Task: estimate the rev-vdW-DF2 result for the reaction CH3NCH* → CH3N* + CH* on Al-terminated D023-ZrAl3(110) (remark: not checked against measurements).
Answer: reaction energy E<sub>rxn</sub>, non-interacting separate adsorbates -0.70 eV

Q: What does rev-vdW-DF2 give for the reaction Al(EtCp)Cl* → Al(EtCp)* + Cl* on Al-terminated NiAl(100) (remark: this method puts whole depositions too far uphill; an adsorbate's ring lies on the surface, and has nearly left its metal)?
A: The reaction energy E<sub>rxn</sub>, non-interacting separate adsorbates is -0.11 eV.

Q: What does HSE06-D3(BJ)//r2SCAN+rVV10 give for the reaction O-H* + In(NMe2)3 → O-In(NMe2)2* + HNMe2 (first ligand exchange) on hydroxylated α-cristobalite SiO<sub>2</sub>(101) (single silanols, 4.9 OH/nm²) (1.63 nm² supercell) (remark: not checked against measurements; other bonds change too)?
A: The overall reaction energy ΔE (isolated reactants → isolated products) is -2.48 eV, the ΔE (separated reactants → adsorbed products, before desorption) is -3.39 eV and the volatile by-product desorption energy is 0.92 eV.

Task: estimate the optB88-vdW//rev-vdW-DF2 result for cyclo[C(CH<sub>2</sub>CH<sub>3</sub>)(SiI<sub>3</sub>)CHCHCHCH]* → EtCp* + SiI<sub>3</sub>* on Co/Si-terminated CoSi<sub>2</sub>(110) (remark: not checked against measurements).
Answer: reaction energy E<sub>rxn</sub>, non-interacting separate adsorbates -1.43 eV

Q: What does RPBE//r2SCAN+rVV10 give for the etch step (*NH)2(*O)Si(OH) + HCl(g) → (*NH)2(*O)SiCl + H2O(g) (HCl replacing OH) on non-crystalline Si<sub>2</sub>N<sub>2</sub>O with functional groups at areal densities of 1.7 nm⁻² (NH<sub>2</sub>), 3.4 nm⁻² (OH) and 3.4 nm⁻² (NH) (cleavage of the 1.62 Å bond of the Si initially coordinated by O at 1.62 and 1.66 Å and N at 1.70 and 1.73 Å, cell area 1.18 nm²) (remark: not checked against measurements; its edge-sharing tetrahedra may be unusually reactive; one patch of a glass that a learned potential made; one site of one small amorphous model; the surface is metastable, as it has a lower form)?
A: The overall reaction energy (isolated reactants to isolated products) is 0.19 eV, the energy of the adsorbed products relative to the separated reactants is 0.10 eV and the desorption energy E<sub>des</sub> of the volatile product is 0.09 eV.

Q: What does RPBE//r2SCAN+rVV10 give for the reaction O-H* + O-Ta(NtBu)(NEt2)2* → (O)2Ta(NtBu)(NEt2)* + HNEt2 (later ligand exchange; following O-H* + Ta(NtBu)(NEt2)3 → O-Ta(NtBu)(NEt2)2* + HNEt2; the grafted Ta is bonded to one O and one OH of the surface) on hydroxylated hexagonal La<sub>2</sub>O<sub>3</sub>(0001) surface with 10.0 OH/nm² (1.20 nm² surface cell) (remark: not checked against measurements)?
A: The reaction energy to separated products at the most favourable site found is -1.16 eV.

Q: What does HSE06-D3(BJ)//r2SCAN+rVV10 give for the etch step (*Si)3SiCl + Br2(g) → (*Si)2SiBrCl + *SiBr (Br2 breaking the Si-Si back bond) on (111) surface of silicon with one Cl atop every top-layer Si atom (1.15 nm² surface cell) (remark: not checked against measurements; an adsorbed atom ends beneath the surface)?
A: The reaction energy relative to the separated reactants, at the most favorable site found is 2.11 eV.

Q: What does RPBE//rev-vdW-DF2 give for the elementary step SiH<sub>3</sub>OC(CH<sub>3</sub>)(CHC(CH<sub>3</sub>)(O))(ads) → acac(ads) + SiH<sub>3</sub>(ads) on the Cu(111) surface (acac: acetylacetonate) (remark: not checked against measurements; a lower, chelated state may have been missed)?
A: The reaction energy E<sub>rxn</sub>, non-interacting separate adsorbates is -0.07 eV.

Q: What does optB88-vdW//rev-vdW-DF2 give for the reaction Cu(hfac)2* + H* → Cu(hfac)* + Hhfac* on Al/Cu-terminated θ-CuAl2(101) (Hhfac: hexafluoroacetylacetone (enol), hfac: hexafluoroacetylacetonate) (remark: this method puts whole depositions too far uphill; a bond is so stretched that an adsorbate may be little more than its pieces)?
A: The reaction energy E<sub>rxn</sub>, non-interacting separate adsorbates is -0.80 eV.

Task: estimate the rev-vdW-DF2 result for dissociation of adsorbed SiH<sub>4</sub> into SiH<sub>3</sub>* and H* on the Co/Si-terminated (100) surface of CoSi at an EtCp precoverage of 1.9 nm⁻² (surface cell area 1.56 nm²) (remark: not checked against measurements; it may split as it lands).
Answer: reaction energy E<sub>rxn</sub>, non-interacting separate adsorbates -0.34 eV

Task: estimate the RPBE//rev-vdW-DF2 result for the reaction iPr-dad* + O* → CH3CH(CH3)NCHCHNC(CH3)CH3* + OH* on Ni(111) (iPr-dad: 1,4-diisopropyl-1,4-diazabutadiene) (remark: not checked against measurements).
Answer: reaction energy E<sub>rxn</sub>, non-interacting separate adsorbates -0.01 eV

Q: What does optB88-vdW//rev-vdW-DF2 give for cyclo[C(O)CCH<sub>2</sub>CHCCCH<sub>2</sub>CH<sub>2</sub>]* + O* → cyclo[C(O)CCHCHCCCH<sub>2</sub>CH<sub>2</sub>]* + OH* on Ir(100) (remark: not checked against measurements)?
A: The reaction energy E<sub>rxn</sub>, non-interacting separate adsorbates is -0.08 eV.

Task: estimate the rev-vdW-DF2//r2SCAN+rVV10 result for the etch step ClF3(g) → ClF (near the surface, with no covalent bond to it) + 2 F (each on 2 Zr), with the surface's O-Zr and O-O formed (ClF3 breaking its Cl-F bond) on clean m-ZrO<sub>2</sub>(001) (1.07 nm² surface cell) (remark: not checked against measurements; other bonds change too; the surface is metastable, as it has a lower form).
Answer: reaction energy ΔE<sub>r</sub> from the isolated reactants to the product -3.76 eV

Task: estimate the RPBE//rev-vdW-DF2 result for C<sub>2</sub>H<sub>5</sub>* → C<sub>2</sub>H<sub>4</sub>* + H* on the Si-terminated Mo<sub>5</sub>Si<sub>3</sub>(110) surface (remark: not checked against measurements).
Answer: reaction energy E<sub>rxn</sub>, non-interacting separate adsorbates -0.24 eV

Q: What does r2SCAN+rVV10//rev-vdW-DF2 give for the reaction Al(acac)I2* → AlI2* + acac* on Al/Cu-terminated η2-CuAl(001) (axes b < c < a) (acac: acetylacetonate) (remark: this method puts whole depositions too far uphill)?
A: The reaction energy E<sub>rxn</sub>, non-interacting separate adsorbates is 0.59 eV.

Task: estimate the RPBE//r2SCAN+rVV10 result for the etch step *Ga + *AsH2 + HBr(g) → *Ga-Br + AsH3(g) (HBr turning AsH2 into AsH3; once the site has reacted with 1 HBr) on GaAs(110) with one OH on each top Ga and one H on each top As (1.35 nm² surface cell) (remark: not checked against measurements; other bonds change too; the surface is metastable, as it has a lower form).
Answer: most favorable ΔE<sub>r</sub> among the sites examined, with reactants and products both at infinite separation 0.19 eV

Task: estimate the RPBE//rev-vdW-DF2 result for the reaction SiCl3OCH(CH2N(CH3)2)(CH3)* → SiCl2OCH(CH2N(CH3)2)(CH3)* + Cl* on Ni/Si-terminated NiSi(010) (axes b < a < c) (remark: not checked against measurements; the surface itself rearranges; may include a sideways shift of the top layer, which this method favours).
Answer: reaction energy E<sub>rxn</sub>, non-interacting separate adsorbates -0.81 eV

Q: What does r2SCAN+rVV10//rev-vdW-DF2 give for the reaction CHC* → CH* + C* on Al/Co-terminated CoAl(110) (remark: not checked against measurements; the slab's lower magnetic state isn't used)?
A: The reaction energy E<sub>rxn</sub>, non-interacting separate adsorbates is -0.19 eV.

Task: estimate the optB88-vdW//rev-vdW-DF2 result for the surface reaction HCN_ads → CN_ads + H_ads on RuAl(110), Al/Ru termination (remark: not checked against measurements).
Answer: reaction energy E<sub>rxn</sub>, non-interacting separate adsorbates 0.17 eV

Task: estimate the PBE0-D3(BJ) on r2SCAN+rVV10 geometries result for the reaction Si-O + H2S → Si-SH + H-O of one molecule with one Si-O bond in porous organosilicate glass (SiCOH) with two methyl groups to three Si (modelled as Si27C18O45H54) (at one 1.62 Å bond picked as typical, with the attacked Si bonded to 3 O and 1 C, and the leaving O to 2 Si at an angle of 141° to the bond) (remark: the same calculation in r2SCAN+rVV10 missed its lab check on reaction energies; the glass is a bond-switching model).
Answer: ΔE<sub>r</sub> with respect to the isolated gas molecule and the empty glass host (exothermic if < 0) 0.67 eV

Q: What does RPBE//r2SCAN+rVV10 give for the reaction GaCl2* + H* → GaCl* + HCl(g) (elimination from an adsorbed fragment; the group's Cl leaves with the other site's H) at two bonded surface atoms (In-H and N-GaCl2) on otherwise unpassivated InN(10-10) surface (1.61 nm² surface cell) (remark: not checked against measurements; the surface rearranged as it relaxed)?
A: The energy change of reaction, final state = separated products is 0.78 eV.

Task: estimate the r2SCAN+rVV10 result for the reaction Ta-N + HCl → Ta-Cl + H-N of one molecule with one Ta-N bond in amorphous Ta3N5 (lowest found in a search over such bonds) (remark: this method missed its lab check on reaction energies; a learned potential made the glass; the search is unsure in glasses with a metal; the attacked bond doesn't fully break).
Answer: ΔE<sub>r</sub> with respect to the isolated gas molecule and the empty glass host (exothermic if < 0) -1.15 eV

Task: estimate the optB88-vdW//rev-vdW-DF2 result for the breakup of surface-bound CCHCHCCHC into adsorbed CCHCHC and CHC fragments on the (111) face of rhodium already carrying 4.0 CO per square nanometer (surface cell area 1.01 nm²) (remark: not checked against measurements).
Answer: reaction energy E<sub>rxn</sub>, non-interacting separate adsorbates 0.34 eV

Q: What does r2SCAN+rVV10 give for the reaction Si-O + H2S → Si-SH + H-O of one molecule with one Si-O bond in OSG (SiCOH) with one methyl group per Si atom (modeled as Si<sub>22</sub>C<sub>22</sub>O<sub>33</sub>H<sub>66</sub>) (single typical site: bond length 1.62 Å, Si under attack with 3 O and 1 C neighbors, departing O with 2 Si neighbors and a bond angle of 148°) (remark: this method missed its lab check on reaction energies; the glass is a bond-switching model)?
A: The ΔE<sub>r</sub> with respect to the isolated gas molecule and the empty glass host (exothermic if < 0) is 0.80 eV.